Computed values

Crystal & Space group & System & Method & Remark & Enthalpy of formation [eV atom⁻¹] \\
\hline
tetragonal Na2SiMoN4 & I-4 & - & RPA@r2SCAN & - & -0.61 \\
orthorhombic ordered Sr2InCu3Sn1.5Ge2.5 & Fmm2 & - & r2SCAN & - & -0.36 \\
BaCa4Bi2O2 & Pmm2 & - & PBEsol & - & -1.78 \\
hexagonal SrAg3Al2 & P6/mmm & - & SevenNet-0 (machine-learned potential) & - & -0.27 \\
rhombohedral Pb4SnSe3Te2 & R-3m & - & HSE06 & - & -0.50 \\
Zn4Mg3Se3Te4 & R3m & - & r2SCAN & - & -0.84 \\
V8CrRe & C2/m & - & MACE-MPA-0 (machine-learned potential) & - & -0.12 \\
cubic CrIr2Sn & Fm-3m & - & r2SCAN & - & -0.13 \\
tetragonal Pb2Ca2SbBiSe & I4mm & - & PET-MAD-S 1.6 (machine-learned potential) & - & -0.70 \\
monoclinic Ni8SbP2 & C2/m & - & PBEsol & - & -0.40 \\
tetragonal Sc3Ta2N5O2 & I4/mmm & - & r2SCAN & - & -1.80 \\
cubic Rh2TiGe & Fm-3m & - & HSE06 & - & -0.88 \\
MgPb2I6 & C2/m & - & rev-vdW-DF2 & - & -1.07 \\
tetragonal RuNi3Al4 & P4/mmm & - & RPA@r2SCAN & - & -0.64 \\
Ti4PdCu & P4/mmm & - & RPA@r2SCAN & - & -0.28 \\
ScAgHfS4 & Imma & - & r2SCAN & - & -1.64 \\
monoclinic Pb6S5Se & C2/m & - & HSE06 & - & -0.56 \\
YLuCu2In4 & Amm2 & - & HSE06 & - & -0.40 \\
monoclinic BeZnTe2 & Pm & Pm ordering, 50% unlike pairs & MACE-MPA-0 (machine-learned potential) & - & -0.42 \\
orthorhombic V2Al & Cmcm & - & RPA@r2SCAN & doubtful: it includes the strain energy of another functional's geometry & -0.17 \\
trigonal TiSnS2Se2 & P-3m1 & - & PET-OMat-S+D3(BJ) (machine-learned potential) & - & -0.82 \\
SrCrSi4O10 & P4/ncc & - & PBEsol & - & -2.74 \\
tetragonal ordered Zr0.5Ti0.5NiSi & P-4m2 & - & PBEsol & - & -0.83 \\
tetragonal HfAuSiAs & P4/nmm & - & SOGGA & - & -0.51 \\